DFT results

* RuCo3Si8 (Fmmm, orthorhombic), neutral point defect Vac(Co) (site 1 of 2), supercell size: 24 atoms: DFT-HSE06 DOS within ~0.4 eV of EF 0.283 states/eV per atom
* Hf2WTiC4 (R3m): DFT-PBEsol DOS within ~0.4 eV of EF 0.258 states/eV per atom
* Ta4V3 (P6/mmm, hexagonal), neutral point defect Va(Ta) (14-fold site), supercell size: 28 atoms: DFT-r2SCAN DOS within ~0.4 eV of EF 1.032 states/eV per atom
* TiNbCN (P-6m2, hexagonal): DFT-HSE06 DOS within ~0.4 eV of EF 0.394 states/eV per atom
* HfZrCN (P3m1, trigonal), point defect Cl(N) (site 1 of 3), 1 out of 9: DFT-r2SCAN DOS within ~0.4 eV of EF 0.248 states/eV per atom
* InNiSn (F-43m, cubic), neutral point defect In(Ni), supercell size: 24 atoms: DFT-PBEsol DOS within ~0.4 eV of EF 0.355 states/eV per atom
* Sc2ZrGa9 (P4/mmm, tetragonal), neutral point defect C(i), supercell size: 48 atoms: DFT-r2SCAN DOS within ~0.4 eV of EF 0.335 states/eV per atom
* Mg3Pd4Al2 (P-3m1), neutral Mg vacancy (8-fold site), 36-atom cell: DFT-r2SCAN DOS within ~0.4 eV of EF 0.374 states/eV per atom
* SrY4Se5 (R-3m): DFT-PBEsol DOS within ~0.4 eV of EF 0.406 states/eV per atom, isotropic shear modulus μ (Hill approximation) 33.80 GPa, modulus of elasticity (Hill average) 88.29 GPa, stiffness matrix element C11 118.9 GPa, stiffness matrix element C12 47.20 GPa, stiffness matrix element C13 61.22 GPa
* Co2NiCu3Al6 (P1, triclinic): DFT-HSE06 DOS within ~0.4 eV of EF 0.196 states/eV per atom, spin polarization around the Fermi energy -11.10 %, largest on-site spin moment 1.383 Bohr magnetons
* CoAl2 (P4/mmm, tetragonal), neutral point defect Co(i), supercell size: 24 atoms: DFT-r2SCAN DOS within ~0.4 eV of EF 0.400 states/eV per atom
* Cr8Ru (I4/mmm, tetragonal), neutral point defect Vac(Cr) (8-fold site), supercell size: 27 atoms: HSEsol DOS within ~0.4 eV of EF 0.567 states/eV per atom